When the Σ5 (001) twist grain boundary in C11b MoSi2 is calculated with PBEsol (remark: not checked against measurements), the work of separation into two free surfaces is 2.91 J/m2.